Computed values

crystal & system & theory & remark & log10 D (cm²/s) at 100 °C, q = +1 & log10 D (cm²/s) at 200 °C, q = +1 & log10 D (cm²/s) at 300 °C, q = +1 & log10 D (cm²/s) at 400 °C, q = +1 \\
\hline
H interstitial in amorphous InGaZnO$_4$ & number of atoms: 168, sample index: 7 & DD-PBE0 + transition-state theory with r²SCAN prefactors & a learned potential made the glass; the activation energy is too high, to judge by measurements & -17.6 & -14.2 & -12.0 & -10.5 \\